ωB97X-D3(BJ) run on product complex (PC) for Rh(CH2CHCH2)(CO)2 + CH3SH → Rh(CH3S)(CO)2 + CH3CHCH2 (protolysis, gas phase), singlet finished: S_rel (298 K, 1 bar, separated reactants as zero) = -155.5 J/(mol K), Hirshfeld fragment charge (first reactant) = 0.19 e